[r2SCAN+rVV10] wurtzite-phase Al0.86B0.14N (0001) layer between two grounded N-terminated WN (0001) contacts, 8 cation planes thick, ordered alloy with zigzag chains of the rarer cation, NiAs-type WN strained to fit the film, abrupt single-domain model, at the interface that the polarization points toward (remark: not checked against measurements; the electrode is strained by up to 5.5%; an electrode reconstructed): areal density of contacts from the film's Al to the electrode's N = 17.9 per nm², shortest length of contacts from the film's Al to the electrode's N = 1.94 Å, mean length of contacts from the film's Al to the electrode's N = 2.11 Å, areal density of contacts from the film's Al to the electrode's W = 10.8 per nm², shortest length of contacts from the film's Al to the electrode's W = 2.94 Å, mean length of contacts from the film's Al to the electrode's W = 3.19 Å